Simulation summary

Task: estimate the r2SCAN shifted to the HSE06 gap result for NaMgIrH6 [#215].
Answer: refractive index at long wavelengths 1.99, electronic permittivity 3.96, refractive index at 589 nm 2.03, Abbe number 34, onset of direct absorption at 1 per μm 5.53 eV and calculated onset above band gap 0.71 eV

Task: estimate the r2SCAN+rVV10 result for Sr2Ca4Bi3F2 [#139].
Answer: volume 27.8 Å³ per atom

Task: estimate the r2SCAN+rVV10 result for SrCa2ZnN [#123].
Answer: formation energy -0.55 eV per atom

Q: What does r²SCAN give for Ca2Pd2Pt2As3 [#119]?
A: The interband ε2 (0.5 eV) is 25, the interband ε2 (0.75 eV) is 20, the interband ε2 (1 eV) is 24, the interband ε2 (1.25 eV) is 22, the interband ε2 (1.5 eV) is 20 and the interband ε2 (2 eV) is 15.

Q: What does r2SCAN+rVV10 give for PrDyYb2S6 [P21/m]?
A: The states at the Fermi level per eV per atom of its element (Pr 5d) is 0.030, the states at the Fermi level per eV per atom of its element (Dy 5d) is 0.024, the states at the Fermi level per eV per atom of its element (Yb 5d) is 0.028, the states at the Fermi level per eV per atom of its element (Yb 4f) is 1.72 and the states at the Fermi level per eV per atom of its element (S 3p) is 0.21.

Q: What does r²SCAN give for Na3TbDy2O6 [#12]?
A: The volume is 13.8 Å³ per atom.

Q: What does r²SCAN give for Y2Pd4Al5 [#69]?
A: The electrons per atom (filled shells, Y 4d) is 2.0, the band centre from the Fermi level (filled shells, Y 4d) is -2.21 eV, the electrons per atom (filled shells, Pd 4d) is 9.3, the band centre from the Fermi level (filled shells, Pd 4d) is -3.75 eV, the electrons per atom (filled shells, Al 3p) is 2.3 and the band centre from the Fermi level (filled shells, Al 3p) is -3.24 eV.

Q: What does r2SCAN+rVV10 shifted to the HSE06 gap give for C12H8CuN2O4 [C2/c]?
A: The refractive index at 589 nm (at 28° from a) is 1.50, the refractive index at 589 nm (along b) is 1.91 and the refractive index at 589 nm (at 30° from c) is 1.96.

Q: What does r2SCAN+rVV10 give for Ca8Bi3Sb3 [#5]?
A: The resistivity times mean free path along worst axis is 45.4 ×10⁻¹⁶ Ω m².

Task: estimate the r2SCAN+U result for Mn3Ga2O8 [#12].
Answer: field gradient Vzz (Ga) -2.34 ×10²¹ V/m², field gradient's asymmetry (Ga) 0.90, quadrupole coupling size (Ga) 9.69 MHz and highest NQR line (Ga) 5.46 MHz

Q: What does r2SCAN+U+rVV10 give for cubic perovskite thallium manganese trichloride [#221]?
A: The elastic constant (C11) is 74.3 GPa, the elastic constant (C12) is 25.0 GPa and the elastic constant (C44) is 18.0 GPa.

Q: What does r2SCAN+U give for BaSr3Co4O12 [#1]?
A: The electrons per atom (filled shells, Ba 5p) is 5.9, the band centre from the valence band top (filled shells, Ba 5p) is -10.26 eV, the electrons per atom (filled shells, Co 3d) is 6.9, the band centre from the valence band top (filled shells, Co 3d) is -3.29 eV, the electrons per atom (filled shells, O 2p) is 5.0 and the band centre from the valence band top (filled shells, O 2p) is -2.28 eV.